At the r²SCAN level, GdSc3(BO3)4 (P-1) shows a valence band effective density of states N_v at 300 K of 9.7e+19 cm^-3, a ΔE to next VB (same spin) of 0.00 eV and a separation of the valence-band edges of the two spin channels of 0.10 eV.
At the r²SCAN level, ZrMnPd14 (P4/mmm) shows a local magnetic moment on Zr of -0.05 μ_B and a local magnetic moment on Mn of 4.21 μ_B.
At the r²SCAN shifted to the HSE06 gap level, BaV(BF4)F6 (Pnma) shows a long-wavelength limit of the optical refractive index n_∞ of 1.53, a high-frequency dielectric constant of 2.33, a real refractive index (589 nm) of 1.55, a Δn(λ → ∞) of 0.009, a birefringence (λ = 589 nm) of 0.011 and an Abbe number V_d of 30.
At the r²SCAN level, Zr6RhIn2 (P-62m) shows a ΔE_f of -0.43 eV atom⁻¹.
At the r²SCAN+rVV10 level, Sm(NO3)3·6H2O (P-1) shows a single-crystal elastic constant C24 of 7.7 GPa, a single-crystal elastic constant C25 of -3.5 GPa, a single-crystal elastic constant C26 of -3.5 GPa, a single-crystal elastic constant C34 of 1.8 GPa, a single-crystal elastic constant C35 of 0.7 GPa and a single-crystal elastic constant C36 of -1.9 GPa.
According to r²SCAN+rVV10, Sc4Bi3 (I-43d) has a DOS(E_F) of 0.33 per eV per atom.
According to r²SCAN, W2Co (I4/mcm) has a ⟨ε_2^inter⟩ (800–2500 nm) of 39.
According to r²SCAN+rVV10, CdIn2Cl4 (Pbam) has a single-crystal elastic constant C11 of 30.5 GPa, a single-crystal elastic constant C12 of 12.8 GPa, a single-crystal elastic constant C13 of 13.6 GPa, a single-crystal elastic constant C22 of 30.7 GPa, a single-crystal elastic constant C23 of 12.3 GPa and a single-crystal elastic constant C33 of 33.3 GPa.